First-principles data

Within HSE06, a (112̄0)-oriented Mg₅Zn surface (space group P6̄m2) (9.4 Å thick) is found to have a work function of 3.49 eV.